1. [Mo(NO₃)(H₂O)₅]2+ in water, octahedral, quartet, ligand bound by 1 O; ligand, in any protonation state: nitrate: B3LYP-D4/C-PCM with no outer waters O-H bond length of the most positive H 0.974 Å, zero-point energy 369.8 kJ/mol, coordination number of Mo 6